triclinic AlCu2GaS3Se (P1, No. 1); GGA-PBEsol; bulk modulus: 85 GPa
cubic AlSiW6 (Pm-3, No. 200); GGA-PBEsol; bulk modulus: 282 GPa
La2Pd2SnAs (P-6m2); PET-OMAD-S (machine-learned potential); bulk modulus: 80 GPa
triclinic Ag2CaS3SeSi (P1, No. 1); GGA-PBEsol; bulk modulus: 46 GPa
tetragonal AlBLi2S4 (I-4, No. 82); MACE-MPA-0+D3(BJ) (machine-learned potential); bulk modulus: 65 GPa
orthorhombic O8Ru3V (Immm, No. 71); PET-OMat-S (machine-learned potential); bulk modulus: 232 GPa
monoclinic HfIn5Pt4 (C2/m, No. 12); r²SCAN; bulk modulus: 131 GPa
tetragonal AgCdCuS4Sn (I-4, No. 82); MACE-MPA-0 (machine-learned potential); bulk modulus: 54 GPa
FrLi3S2 (P-3m1); PET-MAD-S 1.6 (machine-learned potential); bulk modulus: 7 GPa
D022 niobium trialuminide (I4/mmm, No. 139); r²SCAN; bulk modulus: 137 GPa
tetragonal Al2N3Sc (I-4m2, No. 119); GGA-PBEsol; bulk modulus: 180 GPa
rhombohedral potassium azide (R-3m, No. 166); GGA-PBEsol; bulk modulus: 18 GPa; vs measured: KN3 (I4/mcm): bulk modulus = 18.6 GPa
rhombohedral Br2CsTl (R-3m, No. 166); PET-OMAD-S (machine-learned potential); bulk modulus: 17 GPa
rhombohedral PtSr2Zn (R3m, No. 160); PET-OMat-S (machine-learned potential); bulk modulus: 34 GPa
CsBiS2 (R-3m); GGA-PBEsol; bulk modulus: 41 GPa
orthorhombic CGe3Pb2Sn2 (Pmm2, No. 25); PET-OMat-S (machine-learned potential); bulk modulus: 48 GPa
OsSb2 (Pnnm); r²SCAN; bulk modulus: 141 GPa
orthorhombic RuSi2Ti2 (Immm, No. 71); HSE; bulk modulus: 194 GPa
rhombohedral B6Mo2W (R-3m, No. 166); GGA-PBEsol; bulk modulus: 314 GPa
rhombohedral RbSeTeY (R3m, No. 160); GGA-PBEsol; bulk modulus: 34 GPa
orthorhombic Hg2SSe2Zn (Imm2, No. 44); GGA-PBEsol; bulk modulus: 58 GPa
tetragonal AgAsSe4Zn (I-4, No. 82); SevenNet-l3i5 (machine-learned potential); bulk modulus: 24 GPa
monoclinic As2Mg2Sr (C2/m, No. 12); PET-OMAD-S (machine-learned potential); bulk modulus: 48 GPa
BeHg2ZnTe4 (R3m); PET-OMat-S (machine-learned potential); bulk modulus: 39 GPa
hexagonal HfS3Ti2 (P-62c, No. 190); GGA-PBEsol; bulk modulus: 157 GPa
Ga5P3Sb2 (R3m); GGA-PBEsol; bulk modulus: 66 GPa
rhombohedral AuCMo2 (R3m, No. 160); GGA-PBEsol; bulk modulus: 232 GPa
monoclinic Cl4MgTl2 (C2/m, No. 12); PET-OMat-S (machine-learned potential); bulk modulus: 13 GPa
tetragonal Au3Hf (I4/mmm, No. 139); MACE-MPA-0 (machine-learned potential); bulk modulus: 150 GPa
tetragonal BeCu2S4Sn (I-42m, No. 121); GGA-PBEsol; bulk modulus: 84 GPa
monoclinic NbTa (P21/m, No. 11); HSE; bulk modulus: 192 GPa
tetragonal CuNiSn (I4/mmm, No. 139); GGA-PBEsol; bulk modulus: 139 GPa